Calculations on the Ga(Cd) defect in Mg2CdZnS4 (I-42m, tetragonal) (site fraction 1/4) with PET-OMat-S+D3(BJ) (machine-learned potential) yield a substitution energy of 0.67 eV.
Calculations on the P(Te) defect (site 2 of 3) in Cd5ZnSe3Te3 (P3m1, trigonal) (site fraction 1/9) with MACE-MPA-0 (machine-learned potential) yield a substitution energy of 1.12 eV.
With MACE-MPA-0 (machine-learned potential), we obtain for the Cl(S) defect (site 1 of 3) in Pb5CdS3Se3 (Pmm2, orthorhombic) (site fraction 1/6) a substitution energy of -0.73 eV.
With r2SCAN meta-GGA, we obtain for the Hf(Y) defect (next to 2 Al and 6 Zn) in Y4Zn3Al (Pmmm, orthorhombic) (site fraction 1/16) a substitution energy of 0.73 eV.
Calculations on the Zn(Cu) defect (site 1 of 3) in AgCu3Al6 (P3m1, trigonal) (site fraction 1/12) with r2SCAN meta-GGA yield a substitution energy of 1.10 eV.
With HSE06 hybrid DFT, we obtain for the Cu(Mg) defect (next to 4 Ir, 4 Mg and 3 Si) in Mg3Ir2ZnSi2 (P3m1, trigonal) (site fraction 1/12) (remark: doubtful: it includes the strain energy of another functional's geometry) a substitution energy of 0.63 eV.
With DFT (PBEsol), we obtain for the Pd(Ni) defect (site 2 of 2) in RuNi4Si10 (C2/m, monoclinic) (site fraction 1/12) a substitution energy of 0.55 eV.
Calculations on Ge substituting for As (site 1 of 3) in Al5As3Sb2 (R3m) (1 in 21) with DFT (PBEsol) (remark: doubtful) yield a substitution energy of 1.20 eV.
With r2SCAN+SOC, we obtain for the Ta(Y) defect (15-fold site) in Mn5Si3-type Y5Si3 (site fraction 1/20) (remark: doubtful: it includes the strain energy of another functional's geometry) a substitution energy of 2.12 eV.
With PET-OMat-S (machine-learned potential), we obtain for the Pb(Mn) defect in CsMnTe2 (P-1, triclinic) (site fraction 1/8) a substitution energy of 0.32 eV.
Calculations on the Mg(Cu) defect in Cu3NbS3Se (R3m, rhombohedral) (site fraction 1/12) with DFT (PBEsol) yield a substitution energy of -0.01 eV.
Calculations on the Te(Se) defect (site 2 of 5) in Ti2Sn3Se10 (P-1, triclinic) (site fraction 1/20) with DFT-LDA (remark: doubtful: it includes the strain energy of another functional's geometry) yield a substitution energy of 0.46 eV.
With mBEEF, we obtain for the Cr(Nb) defect in TaNbMo6 (P4/mmm, tetragonal) (site fraction 1/4) (remark: doubtful: it includes the strain energy of another functional's geometry) a substitution energy of 1.02 eV.
With DFT (PBEsol), we obtain for vanadium substituting for copper (site 2 of 2) in kesterite-type Cu2ZnGeTe4 (site fraction 1/8) a substitution energy of 1.04 eV.
Calculations on the Pt(Ni) defect (site 2 of 6) in Ni6Au2Cu2In5 (P3m1, trigonal) (site fraction 1/18) with HSE06 hybrid DFT (remark: doubtful: it includes the strain energy of another functional's geometry) yield a substitution energy of -1.07 eV.
Calculations on the Cd(Zn) defect (next to 4 Te) in Hg2Zn2STe3 (Cm, monoclinic) (site fraction 1/8) with SG4 (remark: doubtful: it includes the strain energy of another functional's geometry) yield a substitution energy of 0.19 eV.
Calculations on Si substituting for Al (site 1 of 2) in MgFeRh4Al2 (P4/mmm) (1 in 8) with MACE-MPA-0 (machine-learned potential) yield a substitution energy of 0.23 eV.
Calculations on the Zn(Ni) defect in SrVNiAs2 (I-4m2, tetragonal) (site fraction 1/5) with r2SCAN meta-GGA yield a substitution energy of 0.44 eV.
Calculations on the Ag(Cu) defect in SrPt2CuGa (I-4m2, tetragonal) (site fraction 1/5) with HSE06 hybrid DFT yield a substitution energy of 0.39 eV.
With MACE-MPA-0 (machine-learned potential), we obtain for the Sb(S) defect (site 2 of 3) in PtTa2S6 (C2/m, monoclinic) (site fraction 1/18) (remark: doubtful: it includes the strain energy of another functional's geometry) a substitution energy of 1.20 eV.
Calculations on Si substituting for In in InB4P5 (Imm2) (1 in 5) with r2SCAN+SOC (remark: doubtful: it includes the strain energy of another functional's geometry) yield a substitution energy of -0.29 eV.
With DFT (PBEsol), we obtain for P substituting for O (6-fold site) in orthorhombic La2CoO4 (Cmce) (1 in 16) (remark: doubtful: two programs disagree under PBEsol) a substitution energy of 5.49 eV.
With HSE06 hybrid DFT, we obtain for Cd substituting for In in Ag3In (C2/m) (1 in 8) a substitution energy of -0.02 eV.
Calculations on the In(Ga) defect (site 1 of 4) in Ga4PSb3 (R3m, rhombohedral) (site fraction 1/16) with PET-OMAD-S (machine-learned potential) yield a substitution energy of 0.45 eV.